First-principles data

| Crystal | Case | Theory | Remark | Result |
|---|---|---|---|---|
| bare Co(0001) | S atom (in C4H9S; bonded to C, and to 3 Co of the surface) of reacted BuSH (split into C4H9S (on Co) and H (on Co)), coverage 1.19 per nm² | r2SCAN ΔSCF on r2SCAN+rVV10 geometries | not checked against measurements; other products may be lower | core-level S 2p3/2 binding-energy shift (relative to S bonded to H and C in gaseous BuSH, after adding the adsorbate-free surface's work function) -1.99 eV; initial-state part of the S 2p3/2 shift (relative to S bonded to H and C in gaseous BuSH, after adding the adsorbate-free surface's work function) 1.66 eV; final-state (screening) part of the S 2p3/2 shift (relative to S bonded to H and C in gaseous BuSH, after adding the adsorbate-free surface's work function) -3.65 eV |
| non-crystalline SiO2 carrying 4.1 Si-CH3 terminations per nm² of surface | S atom (in a molecule with no bond to the surface; bonded to H and C) of intact adsorbed PhSH, adsorbed at an areal density of 0.69/nm² | PBEsol ΔSCF on r2SCAN+rVV10 geometries | not checked against measurements; one small patch, and a learned potential made the glass | core-level S 2p3/2 binding-energy shift (relative to S bonded to H and C in gaseous PhSH) -1.14 eV |
| clean NiSi(010) (Pnma setting, b the shortest axis) | S atom (in C2H5S; bonded to C, and to 2 Si of the surface) of reacted EtSH (split into C2H5S (on Si) and H (on Si)), adsorbed at an areal density of 0.89/nm² | PBEsol ΔSCF on r2SCAN+rVV10 geometries | not checked against measurements; the thin slab distorts; the surface is metastable, as it has a lower form; other products may be lower | core-level S 2p3/2 binding-energy shift (relative to S bonded to H and C in gaseous EtSH, after adding the adsorbate-free surface's work function) -1.67 eV |
| adsorbate-free Ir(111) | S atom (in F3S; bonded to 3 F, and to 3 Ir of the surface) of reacted SF4 (split into F3S (on Ir) and F (on Ir)), adsorbed at an areal density of 0.98/nm² | r2SCAN ΔSCF on r2SCAN+rVV10 geometries | not checked against measurements; other products may be lower | core-level S 2p3/2 binding-energy shift (relative to S bonded to 4 F in gaseous SF4, after adding the adsorbate-free surface's work function) -5.72 eV; initial-state part of the S 2p3/2 shift (relative to S bonded to 4 F in gaseous SF4, after adding the adsorbate-free surface's work function) -0.99 eV; final-state (screening) part of the S 2p3/2 shift (relative to S bonded to 4 F in gaseous SF4, after adding the adsorbate-free surface's work function) -4.73 eV |
| O-precovered Ru(0001) (0.25 ML, hcp sites, 2×2) | S atom (bonded to H and C, and to Ru of the surface; donating an H bond to O) of intact adsorbed MeSH, adsorbed at an areal density of 0.99/nm² | r2SCAN ΔSCF on r2SCAN+rVV10 geometries | not checked against measurements | core-level S 2p3/2 binding-energy shift (relative to S bonded to H and C in gaseous MeSH, after adding the adsorbate-free surface's work function) -0.81 eV; initial-state part of the S 2p3/2 shift (relative to S bonded to H and C in gaseous MeSH, after adding the adsorbate-free surface's work function) 2.26 eV; final-state (screening) part of the S 2p3/2 shift (relative to S bonded to H and C in gaseous MeSH, after adding the adsorbate-free surface's work function) -3.07 eV |
| bare Rh(111) | S atom (bonded to C, and to Rh of the surface) of intact adsorbed COS, coverage 1.01 per nm² | RPBE ΔSCF on r2SCAN+rVV10 geometries | not checked against measurements; at best metastable, as a reacted form is lower | core-level S 2p3/2 binding-energy shift (relative to S bonded to C in gaseous COS, after adding the adsorbate-free surface's work function) -2.17 eV |
| hydroxyl-terminated beta-Ga2O3 (010) surface carrying 5.8 OH/nm² at terminal sites and 5.8 OH/nm² at bridging sites | S atom (in C2H5S; bonded to C, and to Ga of the surface; accepting an H bond from O) of the adsorbed product of the step OH* + EtSH → SEt* + H2O, adsorbed at an areal density of 0.73/nm² | HSE06 ΔSCF on r2SCAN+rVV10 geometries | not checked against measurements; the product may have lower forms | core-level S 2p3/2 binding-energy shift (relative to S bonded to H and C in gaseous EtSH) -2.33 eV |
| Mo(110), with half a layer of O in threefold hollows (2×1) | S atom (in F3S; bonded to 3 F, and to O of the surface) of reacted SF6 (split into F3S (on O) and 3 × F (on Mo)), coverage 0.89 per nm² | PBEsol ΔSCF on r2SCAN+rVV10 geometries | not checked against measurements; other products may be lower | core-level S 2p3/2 binding-energy shift (relative to S bonded to 6 F in gaseous SF6, after adding the adsorbate-free surface's work function) -6.50 eV |
| hydroxylated α-Al2O3(0001) termination with 15.3 μ-OH/nm² | S atom (in C2H5S; bonded to C, and to Al of the surface; accepting 2 H bonds from O) of the adsorbed product of the step OH* + EtSH → SEt* + H2O, adsorbed at an areal density of 0.73/nm² | HSE06 ΔSCF on r2SCAN+rVV10 geometries | not checked against measurements; the product may have lower forms | core-level S 2p3/2 binding-energy shift (relative to S bonded to H and C in gaseous EtSH) -3.88 eV |
| hydroxylated monoclinic HfO2(-111) surface (2.3 terminal OH/nm², 2.3 bridging OH/nm²) | S atom (bonded to H and C, and to Hf of the surface; donating an H bond to O) of intact adsorbed BuSH, adsorbed at an areal density of 0.76/nm² | HSE06 ΔSCF on r2SCAN+rVV10 geometries | not checked against measurements | core-level S 2p3/2 binding-energy shift (relative to S bonded to H and C in gaseous BuSH) -0.77 eV |
| adsorbate-free (111) surface of CoSi2 with Si/Co/Si as its top three atomic layers | S atom (in F3S; bonded to 3 F, and to Co of the surface) of reacted SF6 (split into F3S (on Co) and 3 × F (on Si)), adsorbed at an areal density of 0.91/nm² | r2SCAN ΔSCF on r2SCAN+rVV10 geometries | not checked against measurements; other products may be lower | core-level S 2p3/2 binding-energy shift (relative to S bonded to 6 F in gaseous SF6, after adding the adsorbate-free surface's work function) -7.28 eV; initial-state part of the S 2p3/2 shift (relative to S bonded to 6 F in gaseous SF6, after adding the adsorbate-free surface's work function) -2.90 eV; final-state (screening) part of the S 2p3/2 shift (relative to S bonded to 6 F in gaseous SF6, after adding the adsorbate-free surface's work function) -4.38 eV |
| hydroxylated (-111) face of monoclinic-phase ZrO2 bearing 4.5 bridging OH groups per square nanometer | S atom (bonded to H and C, and to Zr of the surface; donating an H bond to O) of intact adsorbed EtSH, adsorbed at an areal density of 0.75/nm² | HSE06 ΔSCF on r2SCAN+rVV10 geometries | not checked against measurements; at best metastable, as a reacted form is lower | core-level S 2p3/2 binding-energy shift (relative to S bonded to H and C in gaseous EtSH) -0.97 eV |
| am-InGaZnO4 with a surface OH concentration of 6.9 per nm² | S atom (in SH; bonded to H, and to Zn of the surface; accepting 2 H bonds from O, donating an H bond to O) of reacted H2S (split into SH (on Zn) and H (on O)), adsorbed at an areal density of 0.86/nm² | HSE06 ΔSCF on r2SCAN+rVV10 geometries | not checked against measurements; one small patch, and a learned potential made the glass; the surface is metastable, as it has a lower form; other products may be lower | core-level S 2p3/2 binding-energy shift (relative to S bonded to 2 H in gaseous H2S) -3.62 eV |
| clean RuAl(110) slab | S atom (in C2H5S; bonded to C, and to 2 Ru of the surface) of reacted EtSH (split into C2H5S (on Ru) and H (on Ru)), adsorbed at an areal density of 1.00/nm² | PBEsol ΔSCF on r2SCAN+rVV10 geometries | not checked against measurements; other products may be lower | core-level S 2p3/2 binding-energy shift (relative to S bonded to H and C in gaseous EtSH, after adding the adsorbate-free surface's work function) -2.06 eV |
| clean TiN(100) slab | S atom (bonded to H and C, and to Ti of the surface) of intact adsorbed MeSH, adsorbed at an areal density of 0.86/nm² | RPBE ΔSCF on r2SCAN+rVV10 geometries | not checked against measurements | core-level S 2p3/2 binding-energy shift (relative to S bonded to H and C in gaseous MeSH, after adding the adsorbate-free surface's work function) -2.54 eV |
| H–Si(100)(2×1) with one Si–H bond per dimer atom | S atom (in F2S; bonded to 2 F, and to 2 Si of the surface) of reacted SF4 (split into F2S (on Si) and 2 × F (on Si)), adsorbed at an areal density of 0.85/nm² | r2SCAN ΔSCF on r2SCAN+rVV10 geometries | not checked against measurements; other products may be lower; less sure, as electrons probably drifted into a level that the hole pulls down | core-level S 2p3/2 binding-energy shift (relative to S bonded to 4 F in gaseous SF4) -8.37 eV; final-state (screening) part of the S 2p3/2 shift (relative to S bonded to 4 F in gaseous SF4) -3.88 eV |
| clean NiAl(110) slab | S atom (bonded to H and C, and to Ni of the surface) of intact adsorbed BuSH, adsorbed at an areal density of 1.08/nm² | PBEsol ΔSCF on r2SCAN+rVV10 geometries | not checked against measurements | core-level S 2p3/2 binding-energy shift (relative to S bonded to H and C in gaseous BuSH, after adding the adsorbate-free surface's work function) -0.65 eV |
| adsorbate-free W(110) | S atom (in FS; bonded to F, and to 3 W of the surface) of reacted SF6 (split into FS (on W) and 5 × F (on W)), adsorbed at an areal density of 0.88/nm² | RPBE ΔSCF on r2SCAN+rVV10 geometries | not checked against measurements; other products may be lower | core-level S 2p3/2 binding-energy shift (relative to S bonded to 6 F in gaseous SF6, after adding the adsorbate-free surface's work function) -12.13 eV |